Simulation summary

Al2O3 on In-terminated InP(001), added P atom (bonded to 3 O at 1.50 to 1.60 Å and 1 P at 2.16 Å; 0.4 Å into the InP from the interface) at P on In's site (charge +2; 0.4 Å into the InP from the interface) in a stack
functional: PBEsol ΔSCF on HSE06 geometries
remark: atoms' shifts narrowly missed their lab check; one small model of the interface; includes a wider rearrangement of the stack; atoms move off their sites
P 2p core-level shift relative to the mean binding energy inside defect-free InP: 4.60 eV
initial-state part of ΔE_B(P 2p) w.r.t. the mean E_B of interior sites in InP with the defect absent: 3.28 eV
screening part of ΔBE(P 2p) vs. avg. BE inside defect-free InP: 1.32 eV